DFT results

compound; system; method; remark; result
Ru(0001)-(2×2) with 0.25 ML of O in hcp sites; "F atom (bonded to Si; one of 2 alike) of intact adsorbed SiF2, adsorbate coverage of 0.99 per nm²"; r²SCAN ΔSCF on r²SCAN+rVV10 geometries; "its lab check passed, but had no case like this; a bond of the surface opens"; core-level F 1s binding energy (from the Fermi level, calibrated to one measured line) 685.14 eV
Al2O3(0001) (α phase, clean surface); "F atom (bonded to Al of the surface; F-surface Al 1.66 Å) of the adsorbed product of the step WF5* → WF4* + F* (earlier: WF6 dissociates at its bond to F), adsorbate coverage of 0.73 per nm²"; PBEsol ΔSCF on r²SCAN+rVV10 geometries; "its lab check passed, but had no case like this; the product may have lower forms"; core-level F 1s binding energy (from the vacuum level of the adsorbate-free surface, calibrated to one measured line) 688.58 eV
NH2/H-terminated Si(100)-(2×1) (one of each per dimer, all NH2 on the same side of the dimer row); "F atom (bonded to Si; 1.6 Å above the adsorbate-free surface's top heavy atom) of intact adsorbed SiF4, adsorbate coverage of 0.85 per nm²"; r²SCAN ΔSCF on r²SCAN+rVV10 geometries; its lab check passed, but had no case like this; core-level F 1s binding energy (from the vacuum level of the adsorbate-free surface, calibrated to one measured line) 690.12 eV
hydroxylated α-cristobalite SiO2(101) (single silanols, 4.9 OH/nm²); "F atom (in a molecule with no bond to the surface; bonded to I; F-I 1.83 Å) of intact adsorbed IF5, adsorbate coverage of 0.61 per nm²"; HSE06 ΔSCF on r²SCAN+rVV10 geometries; "its lab check passed, but had no case like this; less sure, as electrons probably drifted into a level that the hole pulls down"; core-level F 1s binding energy (from the vacuum level of the adsorbate-free surface, calibrated to one measured line) 692.75 eV
bilayer of a-HfO2 on top of a-SiO2; "added F atom (bonded to 1 Si at 1.63 Å and 1 Hf at 2.34 Å with an angle of 124°; 0.1 Å into the amorphous HfO2 from the interface) at an O vacancy with added 2 F (charge 0; 0.5 Å into the amorphous HfO2 from the interface) in a stack"; HSE06 ΔSCF; "atoms' shifts narrowly missed their lab check; one small model of the interface; includes a wider rearrangement of the stack"; core-level F 1s binding energy (from the valence band maximum of amorphous HfO2, calibrated to one measured line) 684.88 eV
clean anatase TiO2(101) surface; "F atom (bonded to C; one of 7 alike) of intact adsorbed octafluorocyclobutane, adsorbate coverage of 0.86 per nm²"; r²SCAN ΔSCF on r²SCAN+rVV10 geometries; its lab check passed, but had no case like this; core-level F 1s binding energy (from the vacuum level of the adsorbate-free surface, calibrated to one measured line) 694.21 eV
amine-functionalized monoclinic HfO2(001) bearing 3.8 bridging NH2 and 3.8 bridging OH groups per square nanometer; F atom (bonded to Si, and to Hf of the surface) of intact adsorbed SiF4, adsorbate coverage of 0.95 per nm²; HSE06 ΔSCF on r²SCAN+rVV10 geometries; "its lab check passed, but had no case like this; the surface is metastable, as it has a lower form"; core-level F 1s binding energy (from the vacuum level of the adsorbate-free surface, calibrated to one measured line) 689.91 eV
Al2O3 on Al0.25Ga0.75N(0001); "added F atom (bonded to 2 Al at 1.90 to 2.10 Å and 1 Ga at 1.98 Å; 0.8 Å into the amorphous Al2O3 from the interface at the Ga face (0001) of Al0.25Ga0.75N) at an O vacancy with added F (charge +1; 0.8 Å into the amorphous Al2O3 from the interface at the Ga face (0001) of Al0.25Ga0.75N) in a stack"; HSE06 ΔSCF; "atoms' shifts narrowly missed their lab check; one small model of the interface; the glass has partly ordered"; core-level F 1s binding energy (from the valence band maximum of Al0.25Ga0.75N, calibrated to one measured line) 684.74 eV